Calculations on zinc-blende ZnSe with PET-OMat-S+D3(BJ) (machine-learned potential) yield a longitudinal wave speed c_L in a polycrystal of 4.338 km s⁻¹, a S-wave velocity of the polycrystalline material of 2.276 km s⁻¹ and a Debye temperature (elastic) of 267.8 K. In the lab, it shows a longitudinal speed of sound of 4.37 km/s, a transverse speed of sound of 2.46 km/s and a Debye temperature of 273 K (cubic, 300 K).

With MACE-MPA-0 (machine-learned potential), we obtain for ScAlO₃ (Pm3̄m) a longitudinal wave speed c_L in a polycrystal of 9.598 km s⁻¹, a S-wave velocity of the polycrystalline material of 5.480 km s⁻¹ and a Debye temperature (elastic) of 853.5 K. Experimentally, ScAlO3 (perovskite, Pnma) has a longitudinal speed of sound of 10.08 km/s (isotropic aggregate value) and a transverse speed of sound of 5.72 km/s (isotropic aggregate value).

With revTPSS, we obtain for Ge₃As₄ (P4̄3m) a longitudinal wave speed c_L in a polycrystal of 4.189 km s⁻¹, a S-wave velocity of the polycrystalline material of 2.383 km s⁻¹ and a Debye temperature (elastic) of 276.6 K.

With SevenNet-l3i5 (machine-learned potential), we obtain for MgZnGa₄O₈ (F4̄3m) a longitudinal wave speed c_L in a polycrystal of 6.884 km s⁻¹, a S-wave velocity of the polycrystalline material of 3.600 km s⁻¹ and a Debye temperature (elastic) of 542.4 K.